Simulation summary

## reduced-density amorphous InGaZnO4 (ρ = 4.75 g cm⁻³), Ga atom (bonded to 4 O at 1.83 to 1.89 Å), pristine structure from quench run 8
LAK on r2SCAN geometries results
remark: such values missed their lab check; a learned potential made the glass
quadrupole interaction constant C_Q of the ⁷¹Ga nucleus: -17.8 MHz